[sX-LDA] BiInCsH (P3m1), (0001) plane strained biaxially by -1% (remark: doubtful): computed lowest direct band-gap energy E_dir = 0.178 eV
[PBEsol] MnCuSrGe₂ (I4̄m2): elastic stiffness coefficient c13 = 53.55 GPa, elastic stiffness coefficient c33 = 119.4 GPa, elastic stiffness coefficient c44 = 54.70 GPa, largest local spin magnetic moment μ_spin = 3.189 μB, magnetocrystalline anisotropy energy (MAE, easy axis positive) = -0.007 meV atom⁻¹, magnetocrystalline anisotropy energy density (positive for an easy axis) = -0.064 MJ/m³